clean C54-TiSi2(001) relative to a-HfO2 with a surface coverage of 6.7 OH nm⁻², initial uptake of MoO2Cl2 after the inhibitor butanethiol (100 Pa; a layer with a one-molecule gap in each cell wherever it stays), precursor pressure of 10 Pa by transition-state theory on optB88-vdW//r2SCAN+rVV10 (no better than guessing on published processes) (remark: r2SCAN+rVV10 missed its lab check on sticking probabilities; first steps on ideal surfaces, not a film's selectivity; one patch of a glass that a learned potential made; the slab has a lower form; this approach missed its lab check on selectivity; uptake on TiSi2(001) is rough) => log10 of the uptake rate on TiSi2(001) over that on HfO2 (250 °C) 0.1